According to DFT (PBEsol), F at a vacancy of Ru near Ru on Al's site in Ru2Al3 intermetallic (space group I4/mmm, No. 139) (replacing one 2a Al atom) (remark: not checked against measurements) has a formation energy relative to that of off-center F on Al's site, at the 2a Al site of -1.91 eV.